First-principles data

formula, symmetry, system, functional, remark, result
Os, P63/mmc, "free-standing 0.46 nm diameter [0001] nanowire, 5 atoms per repeat, 300 K, current along the wire", PBEsol on rescaled r2SCAN geometries, not checked against measurements; the relaxation wasn't fully converged; functionals differ widely on its moments, Sharvin conductance 4.76 G₀; ballistic conductance per unit cross-sectional area 2.28 ×10¹⁵ S/m²; specific ballistic conductance (G/A) divided by its bulk value 1.58; σ/σ_bulk in the constant relaxation time approximation with τ = τ_bulk 1.17; G↑/(G↑ + G↓) in the ballistic limit (↑ = majority spin) 60 %
Mo₂N, "I4₁/amd, #141", "free-standing 0.48 nm diameter [001] nanowire, 12-atom Mo₈N₄ repeat unit, axial transport at 300 K", DFT-r2SCAN, "not checked against measurements; magnetic here, unlike the bulk, perhaps spuriously", ballistic conductance for a Fermi level shift of -0.2 eV 2.65 G₀; ballistic conductance for a Fermi level shift of -0.1 eV 2.77 G₀; ballistic conductance for a Fermi level shift of +0.1 eV 2.21 G₀; ballistic conductance for a Fermi level shift of +0.2 eV 3.47 G₀
NbAs, I41md, "free-standing 1.02 nm diameter [100] nanowire, 16 atoms per repeat, as Nb8As8, 300 K, current along the wire", RPBE on rescaled r2SCAN geometries, not checked against measurements; partly reconstructed from the ideal cut, ballistic conductance for a Fermi level shift of -0.2 eV 4.25 G₀; ballistic conductance for a Fermi level shift of -0.1 eV 2.47 G₀; ballistic conductance for a Fermi level shift of +0.1 eV 2.90 G₀; ballistic conductance for a Fermi level shift of +0.2 eV 3.89 G₀
AlPt, "P2₁3, #198", "free-standing 0.46 nm diameter [110] nanowire, 8-atom Al₄Pt₄ repeat unit, axial transport at 300 K", PBEsol + non-self-consistent spin-orbit coupling on rescaled r2SCAN geometries, not checked against measurements; partly reconstructed from the ideal cut, ballistic conductance for a Fermi level shift of -0.2 eV 2.69 G₀; ballistic conductance for a Fermi level shift of -0.1 eV 1.15 G₀; ballistic conductance for a Fermi level shift of +0.1 eV 0.742 G₀; ballistic conductance for a Fermi level shift of +0.2 eV 1.18 G₀
Nb, "Im-3m, #229", "free-standing 1.34 nm diameter [110] nanowire, 36 atoms/cell, 300 K, I ∥ wire axis", DFT-r2SCAN, "not checked against measurements; magnetic here, unlike the bulk, perhaps spuriously; functionals differ widely on its moments; the k-mesh may miscount a channel", Sharvin conductance 9.92 G₀; ballistic conductance per unit cross-sectional area 0.548 ×10¹⁵ S/m²; specific ballistic conductance (G/A) divided by its bulk value 0.297; σ/σ_bulk in the constant relaxation time approximation with τ = τ_bulk 0.136; G↑/(G↑ + G↓) in the ballistic limit (↑ = majority spin) 42 %
Co, P63/mmc, "free-standing 0.85 nm diameter [0001] nanowire, 22 atoms per repeat, 300 K, current along the wire", r2SCAN on rescaled PBEsol geometries, not checked against measurements, Sharvin conductance 7.50 G₀; ballistic conductance per unit cross-sectional area 0.995 ×10¹⁵ S/m²; specific ballistic conductance (G/A) divided by its bulk value 0.728; σ/σ_bulk in the constant relaxation time approximation with τ = τ_bulk 0.941; G↑/(G↑ + G↓) in the ballistic limit (↑ = majority spin) 65 %
Ru, "P6₃/mmc, #194", "free-standing 1.21 nm diameter [2-1-10] nanowire, 23 atoms/cell, 300 K, I ∥ wire axis", PBEsol on rescaled r2SCAN geometries, "not checked against measurements; functionals differ widely on its moments; its moments gain little, and may vanish with more k-points", Sharvin conductance 21.4 G₀; ballistic conductance per unit cross-sectional area 1.46 ×10¹⁵ S/m²; specific ballistic conductance (G/A) divided by its bulk value 0.994; σ/σ_bulk in the constant relaxation time approximation with τ = τ_bulk 0.605
TaN, "P-6m2, #187", "free-standing 0.62 nm diameter [0001] nanowire, 8-atom Ta₄N₄ repeat unit, axial transport at 300 K", RPBE on rescaled r2SCAN geometries, not checked against measurements; partly reconstructed from the ideal cut, Sharvin conductance 2.12 G₀; ballistic conductance per unit cross-sectional area 0.539 ×10¹⁵ S/m²; specific ballistic conductance (G/A) divided by its bulk value 19.3; σ/σ_bulk in the constant relaxation time approximation with τ = τ_bulk 35.3; fraction of the ballistic conductance carried by the more conductive spin channel 50 %